| compound | space group | case | method | remark | ²⁵Mg isotropic hyperfine coupling constant [MHz] | axial component b of the ²⁵Mg hyperfine tensor (A_∥ = A_iso + 2b) [MHz] |
|---|---|---|---|---|---|---|
| MgO | Fm-3m | Li on Mg's site next to N on O's site, charge 0, spin 1, about C2v symmetry, nucleus: Mg with 5 O at 2.00 to 2.09 Å and 1 N at 2.25 Å, 2.25 Å from the atom with the most spin | PBEsol on HSE06 geometries | the isotropic part lacks core polarization | 0.28 | -0.71 |